* MeSH adsorbed on diamond(100)-(2×1), with one H on each dimer atom, molecular adsorption, coverage 0.99 nm⁻²: HSE06-D3//r²SCAN+rVV10 (remark: not checked against measurements) Ead (negative values indicate attraction to the surface) -0.26 eV
* an O vacancy with 2 N in place of 2 O beside it near the interface of amorphous HfO2 on amorphous InGaZn4O7, 0.6 Å into the amorphous InGaZn4O7 from interface 1: hybrid DFT (HSE06) (remark: one site in one model; one charge is only metastable; the glass itself may hold the carrier; this method missed its lab check) ε(-1/-2) − E_VBM, a-InGaZn4O7 2.90 eV
* bare W(110), MoO2Cl2 adsorbed on a full inhibitor layer of (dimethylamino)trimethylsilane (bound by SiMe3(NMe2) → SiC5H14N* + ½ H2; 2.0 per nm²), 1.48 nm² cell: transition-state theory on optB88-vdW//r²SCAN+rVV10 (remark: not checked against measurements; with estimated vibrations) Arrhenius activation energy for molecular desorption (400 °C) 1.56 eV, log10 of the rate coefficient for molecular desorption in s⁻¹ at 250 °C 2.9, log10 of the rate coefficient for molecular desorption in s⁻¹ at 400 °C 6.3, log10 of the rate coefficient for molecular desorption in s⁻¹ at 550 °C 8.4
* an isolated pair of neutral Ar and Cu atoms, lowest electronic state found: scalar-relativistic r²SCAN highest occupied molecular orbital energy at a separation of 0.2 Å -4.60 eV, highest occupied molecular orbital energy at a separation of 0.25 Å -2.55 eV, highest occupied molecular orbital energy at a separation of 0.3 Å -3.62 eV, highest occupied molecular orbital energy at a separation of 0.35 Å -3.26 eV, highest occupied molecular orbital energy at a separation of 0.4 Å -3.25 eV, highest occupied molecular orbital energy at a separation of 0.45 Å -3.90 eV
* wurtzite-phase AlN in which 4.17% vacancies on the cation sublattice are compensated by 4.17% vacancies on the nitrogen sublattice, relaxed lattice, Al46N46 simulation cell, single ferroelectric domain: DFT (LDA) elastic constant C11 338 GPa, elastic constant C12 133 GPa, elastic constant C13 100 GPa, elastic constant C33 292 GPa, elastic constant C44 99 GPa
* monoclinic (P21/c) ZrO2 with La on 12.5% of the cation sites, Ti on 6.25% of the cation sites and compensating vacancies on 3.12% of the O sites, stress-free, one quasi-random Zr26La4Ti2O62 cell: DFT (LDA) mean static dielectric constant at fixed strain 22.7, smallest eigenvalue of the static εr tensor at zero strain change 18.3, intermediate principal static dielectric constant (strain-clamped) 23.5, largest principal static dielectric constant at fixed strain 26.2
* 2-cation-layer brookite TiO2(111) slab in vacuum, hkl relative to a 9.2 Å × 5.4 Å × 5.1 Å cell, unpassivated: r²SCAN+rVV10 (remark: not checked against measurements) surface stress σs parallel to the 7.47 Å side of the cell (+ tensile, − compressive) 0.98 N/m, surface stress in the in-plane direction orthogonal to the 7.47 Å edge of the surface cell (positive values tensile) 0.82 N/m, magnitude of the shear component of the surface stress along the 7.47 Å axis 0.30 N/m
* H_O in a-GaZnO (Ga:Zn = 2:1), site-averaged value: hybrid DFT (HSE06) (remark: a learned potential made the glass; not checked against measurements; leaves out levels buried in the valence band, so may be too shallow; some of its traps are shallow in r2SCAN, and may ionise in a larger cell) Ed − EC (filled KS defect level), q = -1 -1.74 eV
* low-density amorphous structure of InGaZnO4 at 5.24 grams per cubic centimetre, In atom (bonded to 4 O; 3.73 Å from the defect) at an O vacancy holding one H (charge -1; as H on metal; the missing O was bonded to 2 In and 1 Zn; nearest metals In at 1.6 Å, In at 1.8 Å, Zn at 2.2 Å, Zn at 2.6 Å and In at 3.4 Å): LAK on r²SCAN geometries (remark: such values missed their lab check, which had only other elements; a learned potential made the glass; metals trap two of the electrons, and in HSE06 such forms are almost never as stable as charge +1) C_Q (e²qQ/h) of ¹¹⁵In 260 MHz
* zincblende Si0.5Ge0.5, Va(Ge)–Va(Si) pair, an ordered alloy, charge -3, spin 1/2, about C1 symmetry, nucleus: Ge with 3 Si at 2.43 to 2.45 Å, 3.3 Å from the atom with the most spin: DD-PBE0 on HSE06 geometries (remark: sensitive to the k-mesh) Voronoi spin population of the atom 0.023 electrons
* (100) face of β-ZrF4, ligand transfer F* + AlCl2(CH3) → Cl* + AlFCl(CH3), which hands Cl to a top Zr atom (originally bonded to 6 F), 1.54 nm^2 surface supercell: ωB97M-V//r²SCAN+rVV10 (remark: not checked against measurements) adsorption energy of the reactant in the initial state, negative when bound -1.77 eV, energy of the separated products relative to the separated reactants 0.03 eV, reaction energy before product desorption, relative to the separated reactants -1.95 eV, energy change on desorption of the gaseous product 1.98 eV
* aqueous-phase Ge–O bond cleavage by H2O in the Ge(OH)2F-OSiH3 model cluster for the oxide of SiGe, in neat water with 3 additional explicit waters, associative route: LC-ωPBE-D3(BJ)/SMD//B3LYP-D4 (remark: this method missed its lab check) largest free energy barrier at 25 °C measured from the reactants or any preceding minimum 29.9 kJ mol⁻¹, log10(k_Eyring/s⁻¹) per bond at 25 °C in pure water 7.6
* a-In–Ga–Zn–O with cation ratio In:Ga:Zn = 1:3:6, O atom (bonded to 4 Zn at 1.94 to 1.99 Å), defect-free, melt-quenched sample 2: HSE06 on r²SCAN geometries (remark: such values missed their lab check; a learned potential made the glass) nuclear quadrupole coupling constant C_Q of ¹⁷O 1.39 MHz
* hydroxylated (111) surface of MgO with 13.1 bridging OH nm⁻², reaction OH* + aniline → NHPh* + H2O (surface group's replacement), periodic surface cell, 0.91 nm²: rev-vdW-DF2//r²SCAN+rVV10 (remark: not checked against measurements; a lower path may exist; includes a rearrangement after desorption; the product isn't quite the equation's) energetic span δE, max(Ej − Ei) with state j after state i, desorption included 2.43 eV
* aqueous complexation of [Co(H2O)6]²⁺ by C6H5O7³⁻ yielding [Co(C6H5O7)(H2O)3]⁻ plus 3 H2O, ligand, in any protonation state: citrate: PBE0-D3(BJ)/SMD//B3LYP-D4 with 12 explicit outer waters (remark: the same calculation in ωB97M-V/SMD missed its lab check; the method's mean absolute error on like measurements is 2.2 log units) log10 of the stability constant at 25 °C 14.0
* indium gallium oxide (amorphous, 1 In per 5 Ga), Ga atom (bonded to 4 O; 3.66 Å from the defect) at an O vacancy holding one H (charge +1; as H on metal; the missing O was bonded to 3 Ga; nearest metals Ga at 1.8 Å, Ga at 2.2 Å, Ga at 2.3 Å, Ga at 2.8 Å and Ga at 3.4 Å): DFT (r2SCAN) (remark: not checked against measurements; a learned potential made the glass; without the cell's charged background, about 0.2 eV higher per unit of positive charge; with the core hole its sign may differ) ΔEB(Ga 1s, initial state) with respect to the pristine-film Ga average -0.08 eV, Ga 1s binding energy shift in the initial-state approximation, relative to the same atom without the defect 0.13 eV